First-principles data

WC predicts that tetragonal HfVAl (space group P4/nmm) has a DOS within ~0.2 eV of EF of 0.892 states/eV per atom.

r2SCAN+rVV10 gives Zr3SSeTe4 (space group P3m1) a DOS within ~0.2 eV of EF of 0.151 states/eV per atom.

PBEsol gives cubic CaZnGe (space group F-43m) (keeping the CaZnSn lattice) a DOS within ~0.2 eV of EF of 0.114 states/eV per atom, a directionally averaged bare plasma frequency of 1.655 eV and a (ρλ)_avg over directions of 85.45 10⁻¹⁶ Ω m².

r2SCAN predicts that rhombohedral Ti2W5 (space group R-3m) has a DOS within ~0.2 eV of EF of 0.859 states/eV per atom.

HSE06 gives cubic V2WRu (space group Fm-3m) (pressure: 3 GPa) a DOS within ~0.2 eV of EF of 0.211 states/eV per atom and an average band velocity magnitude at EF of 3.502 10⁵ m/s.

PBEsol predicts that tetragonal AgCuGa2 (space group I-4m2) has a DOS within ~0.2 eV of EF of 0.345 states/eV per atom, an average band velocity magnitude at EF of 10.17 10⁵ m/s, a single-crystal elastic constant C11 of 133.0 GPa, a single-crystal elastic constant C12 of 95.05 GPa, a single-crystal elastic constant C13 of 79.10 GPa and a single-crystal elastic constant C33 of 148.0 GPa.

HSE06 gives beta-tin (space group I41/amd) (ε_[100] = +1%, uniaxial) a DOS within ~0.2 eV of EF of 0.416 states/eV per atom, an average band velocity magnitude at EF of 14.32 10⁵ m/s, an elastic strain energy of 0.751 meV per atom and a σ_uniaxial (tensile > 0) of 0.658 GPa.

LDA predicts that orthorhombic CoNi5 (space group Cmmm) (keeping the CoCu5 lattice) has a DOS within ~0.2 eV of EF of 1.611 states/eV per atom, a spin polarisation in the vicinity of the Fermi level of -78.91 % and a maximum local spin moment of 1.742 Bohr magnetons.

HSE06 predicts that tetragonal CdPbAs2 (space group P-4m2) has a DOS within ~0.2 eV of EF of 0.069 states/eV per atom.

r2SCAN gives cubic RuCuTi2 (space group Fm-3m) (keeping the RuCuAl2 lattice) a DOS within ~0.2 eV of EF of 0.673 states/eV per atom and an average band velocity magnitude at EF of 3.707 10⁵ m/s.

PBEsol gives cubic AgSeF6 (space group Fm-3m) (keeping the AgTeF6 lattice) a DOS within ~0.2 eV of EF of 0.194 states/eV per atom.

r2SCAN predicts that tetragonal BaZnGa2Al (space group I-4m2) has a DOS within ~0.2 eV of EF of 0.325 states/eV per atom.

r2SCAN-L predicts that trigonal Cu2HfAs2 (space group P-3m1) has a DOS within ~0.2 eV of EF of 0.127 states/eV per atom.

WC gives orthorhombic V5Cu (space group Cmmm) a DOS within ~0.2 eV of EF of 1.054 states/eV per atom.

r2SCAN+rVV10 gives orthorhombic NbRuIrCo (space group Pmmm) a DOS within ~0.2 eV of EF of 0.769 states/eV per atom and an average band velocity magnitude at EF of 4.303 10⁵ m/s.

HSE06 predicts that rhombohedral FeCo4 (space group R-3m) has a DOS within ~0.2 eV of EF of 0.409 states/eV per atom, a spin polarisation in the vicinity of the Fermi level of -48.64 % and a maximum local spin moment of 3.330 Bohr magnetons.

LDA gives orthorhombic Mn2CoSn3 (space group Cmmm) a DOS within ~0.2 eV of EF of 0.800 states/eV per atom, a spin polarisation in the vicinity of the Fermi level of -55.74 % and a maximum local spin moment of 1.981 Bohr magnetons.

HISS predicts that B2 MnZn (space group Pm-3m) (keeping the MnAl lattice) has a DOS within ~0.2 eV of EF of 0.251 states/eV per atom, a spin polarisation in the vicinity of the Fermi level of -24.06 % and a maximum local spin moment of 4.369 Bohr magnetons. Measurements on unstrained Mn0.50Zn0.50 (alloy, β1, CsCl type, Pm-3m) find an ordered moment of 3.4 μB (for Mn, canted, total Mn moment, neutron diffraction).

HSE06 gives tetragonal TiRhCu2 (space group I4/mmm) a DOS within ~0.2 eV of EF of 0.308 states/eV per atom and an average band velocity magnitude at EF of 5.082 10⁵ m/s.

HSE06 predicts that tetragonal Hf2NbSi (space group P4/mmm) (keeping the Hf2NbGa lattice) has a DOS within ~0.2 eV of EF of 0.644 states/eV per atom and an average band velocity magnitude at EF of 3.970 10⁵ m/s.

SCAN predicts that cubic ScNbCo4 (space group F-43m) ((110) in-plane biaxial strain of +1%) has a DOS within ~0.2 eV of EF of 1.258 states/eV per atom.

LDA (VWN) gives trigonal NiCu3In2 (space group P-3m1) (+2.4% biaxial strain in (10-10), no Poisson relaxation) a DOS within ~0.2 eV of EF of 0.312 states/eV per atom.

LAK gives CoIn (space group Pm-3m) a DOS within ~0.2 eV of EF of 1.020 states/eV per atom, an average band velocity magnitude at EF of 3.498 10⁵ m/s, a spin polarisation in the vicinity of the Fermi level of -72.39 % and a maximum local spin moment of 1.430 Bohr magnetons.

AM05 gives tetragonal BaZn4Si3 (space group P4/mmm) a DOS within ~0.2 eV of EF of 0.230 states/eV per atom.